First-principles data

Bis(ethylbenzene)molybdenum adsorbed on a full inhibitor layer of acetic acid (bound by AcOH → C2H3O2* + ½ H2; 5.6 per nm²), less one molecule per cell, on bare TiN(100) (1.78 nm² cell) was studied in r²SCAN+rVV10, where its closest approach of the molecule's H to any surface Ti atom equals 3.13 Å, its z(Mo, precursor) − z(top heavy atom, undisturbed layer) equals 1.8 Å and its Bader net charge of the adsorbate equals 0.16 e.